amorphous InGaZnO4, O atom (neighbours Zn at 1.91 Å (which has 4 O), Zn at 2.01 Å (5 O), In at 2.18 Å (5 O), In at 2.32 Å (6 O); 1.87 Å from the defect) at an O vacancy holding one H (charge +1; as H on metal; the missing O was bonded to 1 In, 1 Ga and 1 Zn; nearest metals In at 1.9 Å, Ga at 2.3 Å, Zn at 2.4 Å, In at 2.8 Å and In at 3.4 Å); r2SCAN meta-GGA (remark: such values missed their lab check; a learned potential made the glass); nuclear quadrupole coupling constant C_Q of ¹⁷O 2.27 MHz; quadrupole asymmetry parameter η 0.41